21R-silicon carbide [R3m, No. 160], +4.5% uniaxial strain along [1-100] by GFN1-xTB (tight binding) -> conduction-band effective mass 0.58 m_0 [measured: unstrained SiC (α, wurtzite, P63mc): electron mass 0.6 m_e]
Cs3TaO8 [I-42m] by DFT-LDA -> conduction-band effective mass 1.15 m_0
Br4CdZn, 2D slab by PBE+D3 -> conduction-band effective mass 0.35 m_0
Ba2LaNbS6 [C2/m, No. 12], -0.8% biaxial strain in the (001) plane by WC -> conduction-band effective mass 0.43 m_0
Mg2O6TiZr [P4/mmm, No. 123] by DFT (PBEsol) -> conduction-band effective mass 0.27 m_0
CuMnO2 [P-1], at 5 GPa by LAK -> conduction-band effective mass 1.04 m_0
Cu2InAlO4 [C2/m], -1% biaxial strain in the (010) plane by DFT (PBEsol) -> conduction-band effective mass 0.55 m_0
Na2O3Pt [Fddd, No. 70], -3% biaxial strain in the (001) plane, other dimensions held by WC -> conduction-band effective mass 1.81 m_0
Al6GaN8Sc [C2/m, No. 12], +1.5% biaxial strain in the (100) plane by DFT (PBEsol) -> conduction-band effective mass 0.67 m_0
willemite-II silicon nitride, +1.5% uniaxial strain along [111] by GFN1-xTB (tight binding) -> conduction-band effective mass 0.78 m_0 [measured: Si3N4 (amorphous): electron mass 0.5 m_e (film, approximate value)]
InAl3O6 [R3] by DFT (PBE) -> conduction-band effective mass 0.35 m_0
GeSi3C3Sn [C2], +4.5% biaxial strain in the (001) plane, other dimensions held by DFT (PBEsol) (remark: doubtful: the gap is so narrow that the bands may be inverted) -> conduction-band effective mass 0.20 m_0
Ba2S3Zn [Pnma, No. 62] by WC -> conduction-band effective mass 0.53 m_0
Cl3I3La2 [Amm2, No. 38] by r2SCAN+D4 -> conduction-band effective mass 1.34 m_0
AlN2Y [P3m1, No. 156] by DFT (PBE) -> conduction-band effective mass 0.30 m_0
Al2GaInO6 [Cm, No. 8] by r2SCAN meta-GGA -> conduction-band effective mass 0.32 m_0